{"compound": "an O vacancy with added S near the interface of amorphous SiO2 on amorphous InGaZnO4", "system": "0.8 Å into the amorphous InGaZnO4 from interface 1", "method": "HSE06", "remark": "one site in one model; a lower structure may be missing; the passivant doesn't stay bonded at the defect; includes a wider rearrangement of the stack; an unsure charge correction; its depth differs with its charge; not checked against measurements", "binding energy (positive if bound) relative to a free S atom (Fermi level at the VBM of amorphous InGaZnO4) [eV]": 11.75, "binding energy (positive if bound) relative to a free S atom (Fermi level at mid-gap of amorphous InGaZnO4) [eV]": 6.50}
{"compound": "a Si dangling bond (backed by three Si) with added S near the interface of HfO2 on Si(001)", "system": "0.6 Å into the Si from interface 1, the upper (001) face of Si against HfO2", "method": "r2SCAN", "remark": "one site in one model; a nearby site is lower; a lower state of another sort isn't counted; the site was built around H, so may be tight; a lower structure may be missing; the passivant also bonds to other atoms; includes a wider rearrangement of the stack; not checked against measurements", "binding energy (positive if bound) relative to a free S atom (charge +1 before and after) [eV]": 3.67}
{"compound": "Si dangling bond (backed by three O) with added S near the interface of SiO2 on Si0.75Ge0.25(110) strained to Si", "system": "in the amorphous SiO2, 4.3 Å away from interface 2", "method": "HISS", "remark": "one site in one model; the site was built around H, so may be tight; a lower structure may be missing; not checked against measurements", "binding energy (positive if bound) relative to a free S atom (charge 0 before and after) [eV]": 3.55, "binding energy (positive if bound) relative to a free S atom (charge -1 before and after) [eV]": 5.01, "binding energy (positive if bound) relative to a free S atom (Fermi level at the VBM of Si0.75Ge0.25) [eV]": 2.77, "binding energy (positive if bound) relative to a free S atom (Fermi level at mid-gap of Si0.75Ge0.25) [eV]": 3.34, "binding energy (positive if bound) relative to a free S atom (Fermi level at the CBM of Si0.75Ge0.25) [eV]": 4.06}
{"compound": "•Si≡C3 center with S added close to the SiO2/4H-SiC{0001} interface", "system": "0.8 Å into the 4H-SiC from its (0001) silicon-face interface with SiO2 (interface 1)", "method": "HISS", "remark": "one site in one model; the site was built around H, so may be tight; a lower structure may be missing; the passivant also bonds to other atoms; its rebonding leaves an atom further out short of a bond; not checked against measurements", "binding energy (positive if bound) relative to a free S atom (charge 0 before and after) [eV]": 2.49}